Computed values

## Cd₄Cl₁₂K₃Rb (space group No. 229)
RPBE results
remark: doubtful: it includes the strain energy of another functional's geometry
alloy formation enthalpy from the Pm-3m parent compounds RbCdCl$_{3}$ and KCdCl$_{3}$: -0.030 meV per atom

## RbKCd2Cl6 (space group P4/mmm)
RPBE results
remark: doubtful: it includes the strain energy of another functional's geometry
alloy formation enthalpy from the Pm-3m parent compounds RbCdCl$_{3}$ and KCdCl$_{3}$: 0.030 meV per atom